Computed values

formula; case; theory; remark; binding energy Eb of the oxygen 1s level with respect to the vacuum level of the surface without adsorbates (calibrated to one measured line) [eV]; O 1s binding energy shift relative to the substrate peak [eV]
dried amorphous SiO2, with strained, exposed Si and 1.4 free OH per nm²; "surface O atom (bonded to Si, and to Si of the adsorbate; 0.8 Å below the adsorbate-free surface's top heavy atom) beside reacted Si(nPr)Cl3 (split into C3H7Cl2Si (on O) and Cl (on Si)), coverage 0.69 per nm²"; PBEsol ΔSCF on r2SCAN+rVV10 geometries; "its lab check passed, but had no case like this; one small patch, and a learned potential made the glass; the surface is metastable, as it has a lower form; other products may be lower"; 538.00; -0.18